Calculated properties

| Compound | Symmetry | System | Method | Remark | ω_max(Γ) [cm⁻¹] |
|---|---|---|---|---|---|
| Li4SrSe2Br2 | P4/mmm | - | PET-OMAD-S (machine-learned potential) | without LO-TO splitting | 459 |
| MoTe2 | - | sheet | LDA | without LO-TO splitting | 301 |